Calculated properties

Task: estimate the r²SCAN result for a neutral N interstitial in ZrNb2C3 [Immm] (30-atom cell).
Answer: maximum atomic displacement in the host lattice 0.426 Å

Q: What does r²SCAN give for a neutral Pd-on-Pt antisite in TaRuPtPd [Pmmm] (32-atom cell)?
A: The average outward relaxation of the first-neighbor shell around the defect is -0.001 Å and the maximum atomic displacement in the host lattice is 0.011 Å.

Task: estimate the HSE06 result for a Br substitutional on F (Br_F) in BaZnCO3F2 [#176] (1 of 12 replaced).
Answer: calculated largest energy gap near the Fermi level 6.521 eV and calculated electronic gap between occupied and empty levels 6.521 eV

Q: What does r²SCAN give for V3Ir [#225]?
A: The unit cell dimension a is 5.967 Å.

Task: estimate the r²SCAN result for the (11-20) surface of Hf4C2AsS [#187] (6.7 Å slab).
Answer: work function φ 3.7 eV

Task: estimate the PBEsol result for Rh substituting for Al in A15 Nb3Al [Pm-3n] (1 in 8).
Answer: D(E) averaged from about 0.4 eV below to about 0.4 eV above EF 1.135 states/eV per atom

Task: estimate the optB88-vdW result for a Na substitutional on Li (Na_Li) in Li2NbVSe4 [#187] (1 of 8 replaced).
Answer: substitution energy E_sub 0.4 eV

Q: What does v2-sregTM give for a thin film exposing the (110) face of Ti4MnIr (approx. thickness 8 Å, Pt instead of the outermost Ir)?
A: The D(E) averaged from about 0.2 eV below to about 0.2 eV above EF is 0.945 states/eV per atom.

Task: estimate the r²SCAN+rVV10 result for the (010) surface of In4GaPAs4 [Cm] (4.2 Å film).
Answer: electron affinity (EA) 3.5 eV

Q: What does HSE06 give for an Au substitutional on Al (Au_Al) in H-phase Ti2AlC (1 of 8 replaced)?
A: The D(E) averaged from about 0.4 eV below to about 0.4 eV above EF is 0.321 states/eV per atom.

Task: estimate the r²SCAN result for a neutral Sr vacancy (V_Sr) in SrZnBiSb [#12] (simulation box of 32 atoms).
Answer: calculated electronic gap between occupied and empty levels 0.000 eV

Task: estimate the PBEsol result for the (100) surface of Hf2Rh2In [#127] (3.8 Å slab).
Answer: calculated band-gap energy 0.0 eV

Q: What does LDA give for the (100) surface of Hf2Si [I4/mcm] (13.0 Å film)?
A: The D(E) averaged from about 0.2 eV below to about 0.2 eV above EF is 0.664 states/eV per atom.

Task: estimate the PBEsol result for Al5P2AsSb2 [Imm2].
Answer: formation energy per atom -0.3 eV atom⁻¹

Task: estimate the PBEsol+DMFT result for Fe3Co4Si [#139].
Answer: largest local d moment surviving at long times in the paramagnet 2.494 μ_B and max. d-shell μ_inst 2.728 μ_B

Task: estimate the PET-MAD-S 1.6 (machine-learned potential) result for Pd7SnGe2 [#139].
Answer: average volume per atom 16 A^3/atom

Task: estimate the r²SCAN0 result for Cd5S2Te3 [#44].
Answer: calculated largest energy gap near the Fermi level 2.080 eV and calculated electronic gap between occupied and empty levels 2.080 eV

Task: estimate the PBEsol result for the (010) surface of Sc3NiCu2 [#65] (20.2 Å slab).
Answer: D(E) averaged from about 0.2 eV below to about 0.2 eV above EF 0.797 states/eV per atom

Task: estimate the PBEsol result for a Zr substitutional on Y (Zr_Y) in YSc4Hf [#38] (1 of 6 replaced).
Answer: substitution energy E_sub -0.1 eV

Task: estimate the r²SCAN result for a Nb substitutional on Mo (Nb_Mo) (next to 6 Ge and 4 Si) in WMo2Ge3Si3 [#8] (1 of 6 replaced) (remark: doubtful: it includes the strain energy of another functional's geometry).
Answer: substitution energy E_sub -0.2 eV

Task: estimate the LDA result for the (11-20) surface of NiAs-type CoSb (3.8 Å slab).
Answer: D(E) averaged from about 0.4 eV below to about 0.4 eV above EF 1.314 states/eV per atom, spin polarization P close to the Fermi level -28.56 % and largest local magnetic moment (spin contribution) 0.336 μ_B

Q: What does r²SCAN+SOC give for Li substituting for Ga in Cu6ZnGa [P-6m2] (1 in 6)?
A: The D(E) averaged from about 0.4 eV below to about 0.4 eV above EF is 0.284 states/eV per atom.

Q: What does PET-OMat-S (machine-learned potential) give for Na2PbI4 [#65]?
A: The compression modulus is 9 GPa.

Q: What does OFR2 give for Ba2UCoO6 [#225]?
A: The largest local magnetic moment (spin contribution) is 1.053 μ_B.

Task: estimate the LDA result for a neutral Si vacancy (site 2 of 5) in Sn2Si5C4Ge3 [P1] (28-atom cell).
Answer: D(E) averaged from about 0.4 eV below to about 0.4 eV above EF 0.144 states/eV per atom

Q: What does M05 give for a neutral P vacancy (V_P) (site 1 of 3) in Ga8P3As5 [#8] (simulation box of 32 atoms)?
A: The calculated largest energy gap near the Fermi level is 0.333 eV and the calculated electronic gap between occupied and empty levels is 0.000 eV.

Q: What does rMS-RPBEl give for neutral Au on the Ru site (Au_Ru) in ZrRuAu2 [#123] (simulation box of 32 atoms) (remark: doubtful)?
A: The D(E) averaged from about 0.4 eV below to about 0.4 eV above EF is 0.532 states/eV per atom.

Q: What does HSE06+D3(BJ) give for In2Sb2TeS5 [#8]?
A: The formation energy per atom is -0.5 eV atom⁻¹.

Q: What does PBEsol give for the (100) surface of Pb4Se3Te [#44] (6.2 Å slab)?
A: The average nearest-neighbor distance ⟨dNN⟩ is 2.856 Å, the slab thickness between the outermost nuclei is 3.546 Å and the separation of the closest pair of atoms is 2.797 Å.

Q: What does WC give for the (11-20) surface of BaSrPd2P2 [#164] (4.1 Å slab)?
A: The D(E) averaged from about 0.2 eV below to about 0.2 eV above EF is 0.359 states/eV per atom.

Q: What does r²SCAN give for a Hf substitutional on Ti (Hf_Ti) in MgTi2Nb [#123] (1 of 16 replaced)?
A: The D(E) averaged from about 0.4 eV below to about 0.4 eV above EF is 1.228 states/eV per atom.

Task: estimate the HSE06 result for AgZnInTe3 [#8].
Answer: calculated band-gap energy 1.0 eV